Calculated properties

When Ca4SeTe3 (space group R3m) is calculated with hybrid DFT (HSE06), the formation energy is -1.7 eV/atom.
We ran rSCAN on W3Si4 (space group I4/mmm) (remark: doubtful: it includes the strain energy of another functional's geometry) and found that its formation energy is -0.3 eV/atom.
When Cd2CuGaTe4 (space group I-42m) is calculated with optB88-vdW, the formation energy is -0.3 eV/atom.
We ran DFT (PBEsol) on In7P3As4 (space group R3m) and found that its formation energy is -0.2 eV/atom.
We ran r2SCAN+SOC on Mo5TaV2 (space group I4/mmm) and found that its formation energy is -0.1 eV/atom.
When Al3B2P5 (space group R3m) is calculated with PET-MAD-S 1.6 (machine-learned potential), the formation energy is -0.3 eV/atom.
We ran SCAN+rVV10 on Cd2SnO4 (dicadmium stannate) (space group Pbam) (remark: doubtful: it includes the strain energy of another functional's geometry) and found that its formation energy is -1.6 eV/atom.
We ran DFT (LDA) on Co2Si2Ta (space group I4/mmm) and found that its formation energy is -0.6 eV/atom.
We ran r2SCAN+D4 on Bi4Se3 (space group R-3m) and found that its formation energy is -0.3 eV/atom.
We ran DFT (r2SCAN) on Ir6PbGe5 (space group R32) and found that its formation energy is -0.2 eV/atom.
We ran MACE-MPA-0+D3(BJ) (machine-learned potential) on Bi2O6S (space group C2/c) and found that its formation energy is -1.7 eV/atom.
When GaN5Sc4 (space group R-3m) is calculated with DFT (PBEsol), the formation energy is -1.7 eV/atom.